Calculated properties

According to r2SCAN meta-GGA, KNbWO6 (Ima2) has a crystal density of 4.81 g/cm^3.
According to r2SCAN meta-GGA, BaAuScSe2S (Cmcm) has a crystal density of 6.48 g/cm^3.